| Crystal | System | Method | Remark | Result |
|---|---|---|---|---|
| isolated slab with 5 metal-atom layers built from bulk ferroelectric Pca21 Hf₀.₅Zr₀.₅O₂ in the (111) orientation | polar c axis, alternating Hf and Zr planes, under -1.5% biaxial strain, clean surfaces | r²SCAN+rVV10 | not checked against measurements; includes the effect of the field from its faces' net charge | slab excess energy over the equally strained bulk, divided by the combined area of both faces 1.612 J/m^2; energy with respect to strain-free monoclinic bulk (P21/c) 501.1 meV per cation |
| isolated slab with 6 metal-atom layers built from bulk ferroelectric Pca21 ZrO₂ in the (001) orientation | polar axis: c, cell area: 27 Å², HF uptake: 1 per face per cell, face labels: as-cut polarization | r²SCAN+rVV10 | not checked against measurements; the film left that phase as it relaxed, and what it became depends on the search | slab energy in excess of the bulk crystal and free HF at 0 K, divided by the total area of both surfaces 0.240 J/m^2; E_form from bulk monoclinic P21/c and free molecular HF at 0 K 101.3 meV per cation |
| m-HfO₂ (001) slab in vacuum (P21/c, 4 cation layers) | uncapped, lattice free to relax in plane, pre-relaxation areas | r²SCAN+rVV10 | not checked against measurements; the film left that phase as it relaxed, and what it became depends on the search | surface excess energy per unit area relative to the parent crystal, averaged over both sides 1.402 J/m^2; E − E(bulk monoclinic P21/c) 576.6 meV per cation; magnitude of the vacuum-level step across the film 0.00 eV |